Computed values

According to r2SCAN+rVV10, the etch step (*N)SiF3 + H2O(g) → *NH + SiF3(OH)(g) (H2O breaking the last Si-N back bond; once the site has reacted with 2 HF) on amorphous Si3N4 with NH2 and NH surface densities of 4.3 and 4.3 nm⁻² (at the Si that starts bonded to F at 1.58, F at 1.58, F at 1.58 and N at 1.67 Å, whose 1.67 Å bond breaks, 1.16 nm² cell) (remark: one patch of a glass that a learned potential made; one site of one small amorphous model; the surface is metastable, as it has a lower form) has a calculated gap of the thin slab with its surface states (before the step) of 3.96 eV.

According to r2SCAN+rVV10, the etch step (*Ge)GeF3 → *GeF + GeF2(g) (GeF2 leaving; once the site has reacted with 2 HF) on H-covered Ge(110) with one adatom bound to each topmost Ge (1.36 nm² cell) (remark: its k-points omit Γ, so the gap may be too wide) has a calculated gap of the thin slab with its surface states (before the step) of 1.74 eV and a calculated gap of the thin slab with its surface states (at the transition state) of 1.16 eV.